Computed values

Task: estimate the PBEsol result for IrCr5 [P4/mmm, no. 123] (remark: doubtful: the average over energy may be far from the value at the Fermi level itself, and can even change the other way).
Answer: density of electronic states g(E) within roughly 0.2 eV on either side of the Fermi level 1.016 states/eV per atom